{"compound": "β-Si3N4(0001) with 6.0 NH2 and 6.0 NH per nm²", "system": "O atom (in C4H10O2Sb; bonded to C and Sb; one of 2 alike) of the adsorbed product of the step N-H* + Sb(OEt)3 → N-Sb(OEt)2* + EtOH, coverage 0.67 per nm²", "method": "HSE06 ΔSCF on r2SCAN+rVV10 geometries", "remark": "not checked against measurements; the product may have lower forms; less sure, as electrons probably drifted into a level that the hole pulls down", "core-level O 1s binding-energy shift (relative to O bonded to C and Sb in gaseous Sb(OEt)3) [eV]": -1.66}
{"compound": "isolated slab with 6 metal-atom layers built from bulk ferroelectric Pca21 ZrO₂ in the (001) orientation", "system": "c as the polar axis, (1×2) cell, adsorbates: 2 OH⁻ (positive face) and 2 H⁺ (negative face), defects per 53 Å² cell: 2 Ga_Zr and 1 V_O, dopant site: outermost cation layer at the positive polar face", "method": "r2SCAN+rVV10", "remark": "this method missed its lab check; includes a lasting rearrangement of the host; the doped film is only metastable with the dopants in the middle; includes a rearrangement of a face with the dopants in the middle", "Ga segregation energy relative to the film centre, negative when favourable [eV per Ga]": -0.688}
{"compound": "NH₃* + Cl* → NH₂* + HCl* step on the (110) surface of RuAl with mixed Al/Ru termination", "method": "r2SCAN+rVV10//rev-vdW-DF2", "remark": "not checked against measurements; the slab's lower magnetic state isn't used", "ΔE of reaction with adsorbates at infinite separation [eV]": 1.49}
{"compound": "reaction Cu(hfac)2(g) + CH3CH2OH(g) → Cu(s) + 2 Hhfac(g) + CH3CHO(g)", "system": "Hhfac: hexafluoroacetylacetone (enol), hfac: hexafluoroacetylacetonate", "method": "ωB97M-V with measured sublimation enthalpies", "remark": "this method missed its lab check", "enthalpy of reaction at 298 K [eV]": 0.08}
{"compound": "AbA BcB-stacked Janus bilayer MoSSe (Se-Mo-S/S-Mo-Se)", "system": "under a normal load of 8 GPa, stacking sequence read from the bottom, uppercase = anion", "method": "HSE06 on r2SCAN+rVV10 geometries", "remark": "not checked against measurements", "K-point splitting of the top two valence bands [meV]": 162, "average electrostatic potential at the top-layer atoms relative to the bottom-layer atoms [mV]": -146.9}
{"compound": "H-covered Ge(110)", "system": "reaction SiH3CH3(g) + H* → SiH2CH3* + H2(g) (exchange with a surface group; the two bonds swap partners) at a surface Ge atom, 1.36 nm² cell", "method": "RPBE//r2SCAN+rVV10", "remark": "not checked against measurements", "binding energy before reaction (negative if bound) [eV]": 0.11, "reaction energy from separated reactants to separated products [eV]": 0.10, "energy of the adsorbed products relative to the separated reactants, before desorption [eV]": 0.11, "E_des (product) [eV]": -0.01}
{"compound": "amorphous indium gallium zinc oxide with an atomic ratio of In:Ga:Zn = 2:1:2", "system": "O atom (bonded to 2 In and 2 Zn; to 2 In and 1 Zn without the defect; 3.36 Å from the defect) at interstitial H (charge -1; as a hydroxyl; nearest metals In at 2.7 Å, Zn at 2.7 Å, Zn at 2.7 Å, Ga at 2.9 Å and Zn at 3.0 Å)", "method": "LAK on r2SCAN geometries", "remark": "such values missed their lab check; a learned potential made the glass; metals trap two of the electrons, and in HSE06 such forms are almost never as stable as charge +1; includes a lasting rearrangement of the glass", "¹⁷O QCC (C_Q) [MHz]": 2.69}
{"compound": "bixbyite indium oxide", "space_group": "Ia-3, #206", "system": "hydrogen–molybdenum complex (Hᵢ–Mo_In), 6-fold O-coordinated In site, mean distance 2.19 Å, total magnetic moment 1 μB for q = +3 and 2 μB for q = +2", "method": "HISS", "remark": "the pair isn't bound at some charges; the host also self-traps holes; such values missed their lab check", "emission bandwidth at 0 K for hole capture by a center of charge +2 [eV]": 0.51}
{"compound": "H₂O₂* → 2 OH* on PF₃-precovered Mo(110) (3.6 PF₃/nm²)", "system": "lateral cell area: 1.12 nm²", "method": "r2SCAN+rVV10//rev-vdW-DF2", "remark": "the same calculation in rev-vdW-DF2 missed its lab check on clean surfaces' barriers; a lower path, on which other bonds change too, may exist; no saddle, as the path falls straight to the products; a reactant or product has no intact minimum", "energy of the highest point on the proposed reaction path with respect to the isolated adsorbed products [eV]": 5.90, "top of the proposed energy profile, with the gas-phase reactant as the zero of energy [eV]": -1.11}
{"compound": "short-circuited TiN(111)/wz-AlN(0001)/TiN(111) heterostructure with each electrode terminated by its Ti plane", "system": "8 cation planes thick, rock-salt TiN strained to fit the film, abrupt single-domain model, with 1 N added for each outermost cation at its top interface, polarized away from the top interface", "method": "r2SCAN+rVV10", "remark": "not checked against measurements; an electrode reconstructed", "film-center-to-bulk ratio of out-of-plane polarization [%]": 97}
{"compound": "pristine aluminum (111) substrate", "system": "surface Al atom (bonded to 6 Al, and to C of the adsorbate; 0.6 Å above the adsorbate-free surface's top heavy atom; one of 2 alike) beside the adsorbed product of the step AlMe2* → AlMe* + Me* (earlier: AlMe3 monomer dissociates at its bond to Me), surface concentration Γ = 0.91 nm⁻²", "method": "r2SCAN ΔSCF on r2SCAN+rVV10 geometries", "remark": "its lab check passed, but had no case like this; the product may have lower forms", "Al 2p3/2 binding energy (referenced to the Fermi level, calibrated to one measured line) [eV]": 72.61, "ΔBE(Al 2p3/2) vs. the substrate peak [eV]": -0.04, "initial-state contribution to the substrate-referenced aluminum 2p3/2 binding-energy shift [eV]": -0.12, "Al 2p3/2 final-state shift vs. the substrate line [eV]": 0.08}
{"compound": "gas-phase ligand exchange Rh(acac)(cod) + SiH₂I₂ → Rh(cod)I + SiH₂IOC(CH₃)(CHC(CH₃)(O))", "system": "acac: acetylacetonate, cod: 1,5-cyclooctadiene", "method": "transition-state theory with Eckart tunneling on r2SCAN-D4//ωB97X-D3(BJ)", "remark": "not checked against measurements", "log10 k_HPL at 100 °C (k in cm³/molecule/s)": -24.6, "log10 k_HPL at 200 °C (k in cm³/molecule/s)": -22.9, "log10 k_HPL at 300 °C (k in cm³/molecule/s)": -21.9, "log10 k_HPL at 400 °C (k in cm³/molecule/s)": -21.1}
{"compound": "zinc oxide (ZnO)", "space_group": "P6₃mc, #186", "system": "As substituting for O at a mixed (a+c) threading dislocation, 1/3⟨11-23⟩ dislocation on (1-100), line parallel to [0001], energetically preferred core among those found, defect–defect distance along the line 10.4 Å", "method": "DFT-r2SCAN", "distance between arsenic and its closest atom in the bulk, charge +1 [Å]": 2.39, "Löwdin partial charge of As in the bulk for the +1 charge state [e]": -0.88, "Hirshfeld-projected atomic moment of arsenic in the bulk for defect charge +1 [μ_B]": 0.87}
{"compound": "gaseous GeF4", "method": "ωB97X-D3(BJ)", "electric dipole moment [D]": 0.00}
{"compound": "cobalt monosilicide (CoSi)", "space_group": "P2₁3, #198", "system": "helium interstitial (Heᵢ), another low-energy site, He with 3 Si and 4 Co neighbors, 1.66 Å from the nearest ideal Si lattice position", "method": "PBEsol on rescaled r2SCAN geometries", "remark": "not checked against measurements", "relative energy E_rel with respect to the site most favoured by r2SCAN (He with 2 Co and 1 Si neighbours, no zero-point correction) [eV]": -0.01}
{"compound": "amorphous In-Ga mixed oxide with a molar In-to-Ga ratio of 1:5", "system": "Ga atom (with a share of the trapped electrons; neighbours O at 1.87, 1.88 and 1.92 Å; nearest metal Ga at 2.41 Å; 2.88 Å from the defect) at interstitial H (charge -1; as a hydroxyl; nearest metals Ga at 2.6 Å, Ga at 2.7 Å, Ga at 2.8 Å, Ga at 2.9 Å and Ga at 3.0 Å)", "method": "LAK ΔSCF on r2SCAN geometries", "remark": "not checked against measurements; a learned potential made the glass; metals trap two of the electrons, and in HSE06 such forms are almost never as stable as charge +1; includes a lasting rearrangement of the glass; without the cell's charged background, about 0.2 eV higher per unit of positive charge", "EB(Ga 2p) − ⟨EB(Ga 2p, defect-free film)⟩ [eV]": -0.63}
{"compound": "the product complex of the gas-phase ligand exchange Ta(N(CH3)2)5 + Si2H6 → TaH(N(CH3)2)4 + CH3N(CH3)SiH2SiH3", "system": "singlet", "method": "ωB97X-D3(BJ)", "r(Ta–N) of the scissile bond [Å]": 2.52, "Mayer bond order of the Ta–N bond broken in the reaction": 0.25, "r(Si–H) of the scissile bond [Å]": 2.63, "Mayer bond order of the Si–H bond broken in the reaction": 0.00, "Ta–H distance (bond formed in the reaction) [Å]": 1.81, "Ta-H Mayer bond order (bond formed by the reaction)": 0.84}
{"compound": "the gas-phase abstraction Rh(MeCp)(chd) + CH3 → Rh(cyclo[CH2CHCHCHCHCH])(MeCp) + CH4", "system": "chd: 1,3-cyclohexadiene", "method": "PW6B95-D3(BJ)//ωB97X-D3(BJ)", "remark": "the same calculation in ωB97M-V missed its lab check on transition metals' reaction enthalpies", "ΔH_rxn at 298 K [kJ/mol]": -105.9}
{"compound": "trinickel silicide (Ni₃Si)", "space_group": "Pm-3m, #221", "system": "neutral nickel vacancy (V_Ni)", "method": "PBEsol on r2SCAN geometries", "remark": "not checked against measurements", "E_form vs. elemental bulk Ni [eV]": 1.70}
{"compound": "dissociation of adsorbed CH₂OH to adsorbed CH₂ and OH on Si-terminated HfSi(210) (lattice constants b < c < a)", "method": "optB88-vdW//rev-vdW-DF2", "remark": "the same calculation in rev-vdW-DF2 missed its lab check", "forward activation barrier from the adsorbed reactant [eV]": 0.32}
{"compound": "defect complex V_O + 2 H near the heterointerface of an amorphous La₂O₃ film on amorphous SiO₂", "system": "z = 0.5 Å into amorphous La₂O₃, with z = 0 at interface 1", "method": "DFT-HSE06", "remark": "one site in one model; the passivant doesn't stay bonded at the defect", "integrated spin density in charge state +3 [μ_B]": 1, "largest Hirshfeld atomic magnetic moment, on Si, in charge state +3 [μ_B]": 0.51}
{"compound": "the reaction SiCl4* → SiCl3* + Cl* on Si-terminated NiSi2(111) precovered with 5.2 Cl per nm²", "system": "1.15 nm² cell", "method": "harmonic transition-state theory on r2SCAN+rVV10//rev-vdW-DF2", "remark": "the same calculation in rev-vdW-DF2 missed its lab check on clean surfaces' barriers", "log10(kf/s⁻¹) at 200 °C": -2.1, "log10(kf/s⁻¹) at 300 °C": 0.5, "log10(kf/s⁻¹) at 400 °C": 2.3, "base-10 logarithm of the per-site reverse rate constant in s⁻¹ at 300 °C and unit coverages": -1.9, "log10(reaction probability per collision from the gas) at 300 °C, site blocking by the layer ignored": -11.1}
{"compound": "slab model of the monoclinic ZrO₂ (001) surface (P21/c, free-standing, 6 cation layers)", "system": "p(2×1), clean surfaces, 2 substitutional La at Zr sites with 1 O vacancy per 54 Å² cell, dopants in the surface cation layer", "method": "r2SCAN+rVV10", "remark": "this method missed its lab check; includes a lasting rearrangement of the host; the doped film is only metastable with the dopants in the middle", "E_seg(La) relative to mid-slab sites (negative if the segregated site is preferred) [eV per La]": -1.047}
{"compound": "reaction Si2Cl6* → 2 SiCl3* on Si-terminated tetragonal MoSi2(112) precovered with 3.2 N(CH3)2 per nm²", "system": "lateral cell area: 1.24 nm²", "method": "harmonic transition-state theory on r2SCAN+rVV10//rev-vdW-DF2", "remark": "the same calculation in rev-vdW-DF2 missed its lab check on clean surfaces' barriers; DFT didn't follow the whole path; may be too fast, as any rise to the separated fragments isn't counted; further bonds break past the saddle", "log10(kf/s⁻¹) at 200 °C": -9.5, "log10(kf/s⁻¹) at 300 °C": -5.9, "log10(kf/s⁻¹) at 400 °C": -3.3, "log10(reaction probability per collision from the gas) at 300 °C, site blocking by the layer ignored": -17.9}
{"compound": "amorphous Ga-Zn mixed oxide with a molar Ga-to-Zn ratio of 2:1", "system": "O atom (bonded to 2 Ga and 1 Zn; 3.18 Å from the defect) at an O vacancy (charge +2; the missing O was bonded to 2 Ga and 1 Zn; nearest metals Ga at 2.3 Å, Zn at 2.3 Å, Ga at 2.4 Å, Ga at 3.1 Å and Ga at 3.4 Å)", "method": "LAK on r2SCAN geometries", "remark": "such values missed their lab check; a learned potential made the glass", "¹⁷O QCC (C_Q) [MHz]": 4.87}
{"compound": "GaN(0001) after 5.7 HCl per nm² adsorb on a surface having three Ga–NH₂ and one Ga–NH₃ per four top-layer Ga atoms", "system": "A = 1.05 nm² per surface cell", "method": "HSE06//r2SCAN+rVV10", "remark": "a rebuilt layer, which a real surface needn't reach; the polar slab has an unscreened field", "vacuum level shift relative to the unmodified surface, referenced to the electrostatic potential deep in the slab [eV]": 1.30}
{"compound": "cleavage of the Ge–Si bond by aqueous HF₂⁻ in the GeH₂(SiH₃)-SiH₃ cluster model of SiGe", "system": "no further explicit waters, etchant at 1 mol/L, direct path with no adduct", "method": "PBE0-D3(BJ)/SMD//B3LYP-D4", "remark": "this method missed its lab check; with so few waters the barrier may be far off; ωB97M-V's barriers for Ge and SiGe are far above those from measured etch rates", "Gibbs free energy barrier at 25 °C (largest rise from the reactants or any preceding minimum) [kJ/mol]": 146.2, "log10 of the Eyring rate constant per bond (s⁻¹) at 25 °C and 1 M etchant": -12.8}
{"compound": "stibnite antimony trisulfide", "space_group": "Pnma, #62", "system": "nitrogen substituting for sulfur (N_S), 4c Wyckoff site, 3 Sb neighbors, mean distance 2.75 Å", "method": "r2SCAN+rVV10", "Bader charge on N for defect charge state q = +5 [e]": -1.31, "Bader charge on N for defect charge state q = +4 [e]": -1.36, "Bader charge on N for defect charge state q = -1 [e]": -1.53}
{"compound": "alpha-SnO", "space_group": "P4/nmm", "system": "vacancy of Sn next to interstitial H, charge -1, C1 but nearly Cs symmetry, atom: the defect's H, with 1 O as neighbours", "method": "DFT-r2SCAN", "Einstein wavenumber ν̃_E in the stiffest direction with the remaining atoms held fixed [cm^-1]": 3543, "middle principal Einstein frequency of the atom with the rest of the lattice held fixed [cm^-1]": 736, "Einstein wavenumber along the softest principal axis (all other atoms fixed) [cm^-1]": 697}
{"compound": "monoclinic gallium oxide", "system": "vacancy–titanium complex (V_Ga–Ti_Ga), energetically preferred configuration in each charge state", "method": "DD-r2SCAN", "remark": "the spin is unsure; the supercell may bias an open shell's anisotropy; not checked against measurements", "formation energy shift per percent of tensile biaxial (001) strain, q = +1, at EF = EV [meV/%]": 76, "dE_f/dε (uniaxial stress ∥ [100], tensile ε > 0, q = +1, EF = E_VBM) [meV/%]": -26}
{"compound": "H-modified TiN(100) (2.8 H nm⁻² added to the bare surface)", "system": "recoil ejection of TiH from the surface, TiH launched as a whole with 8.873 eV along the outward normal, its Ti having 5 bonds to surface N and lying 1.74 Å below the outermost atom, 0.71 nm² surface cell, T = 0 K, single trajectory", "method": "r2SCAN molecular dynamics", "rise in potential energy 125.8 fs into the simulation [eV]": 7.91}
{"compound": "zirconium silicate (ZrSiO₄)", "space_group": "I4₁/amd, #141", "system": "yttrium–phosphorus complex (Y_Zr–P_Si), energetically preferred configuration in each charge state", "method": "DFT-HSE06", "remark": "the supercell may bias an open shell's anisotropy; not checked against measurements", "Fermi level above EV at which the stable charge state changes between +1 and 0, for a hydrostatic volume change of -1.5% [eV]": 0.033, "Fermi level above EV at which the stable charge state changes between +1 and 0, for a hydrostatic volume change of +1.5% [eV]": 0.075, "ε(+1/0) − E_VBM at -2% biaxial (001) strain [eV]": 0.024, "ε(+1/0) − E_VBM at +2% biaxial (001) strain [eV]": 0.121, "thermodynamic transition level (+1/0) relative to the valence band maximum, uniaxial stress along [100] giving -1% strain, energetically preferred orientation [eV]": 0.048, "thermodynamic transition level (+1/0) relative to the valence band maximum, uniaxial stress along [100] giving +1% strain, energetically preferred orientation [eV]": 0.087}